oxygen vacancy with incorporated nitrogen near the interface between amorphous Al2O3 and the amorphous InGaZn4O7 beneath it, within non-crystalline Al2O3, 1.9 Å from interface no. 1 by DFT (r2SCAN) (remark: one site in one model; a metastable level in HSE06; the defect moves or rebonds away from this site; includes a wider rearrangement of the stack; its depth differs with its charge; the same calculation in HSE06 missed its lab check) => defect level (+3/+2) above E_V of a-InGaZn4O7 1.20 eV
In substituting for Hf near the a-HfO2/a-InGaZn4O7 interface, distance to interface 2 = 1.1 Å, in a-HfO2, O coordination number 6 by hybrid DFT (HSE06) (remark: one site in one model; a metastable level; not converged with the cell's size; this method missed its lab check) => defect level (0/-1) above E_V of a-InGaZn4O7 1.15 eV, energy from the 0/-1 transition level up to the amorphous InGaZn4O7 CBM 1.33 eV, defect level (0/-1) above E_V of a-HfO2 1.13 eV, energy from the 0/-1 transition level up to the amorphous HfO2 CBM 4.42 eV